## a free-standing (011) film of 5 cation layers cut from polar orthorhombic (Pmn21) HfO2, indexed on a 3.4 × 5.1 × 3.8 Å cell, at -1.5% biaxial strain, bare, faces named by its polarization as cut
r2SCAN+rVV10 results
remark: this method missed its lab check; the film left that phase as it relaxed, and what it became depends on the search
deviation of the cation interplanar spacing d_1,2 from its bulk value (planes indexed from the surface with positive polarization charge): 3.3 %
deviation of the cation interplanar spacing d_2,3 from its bulk value (planes indexed from the surface with positive polarization charge): 3.5 %
deviation of the cation interplanar spacing d_3,4 from its bulk value (planes indexed from the surface with positive polarization charge): 3.5 %
deviation of the cation interplanar spacing d_4,5 from its bulk value (planes indexed from the surface with positive polarization charge): 3.3 %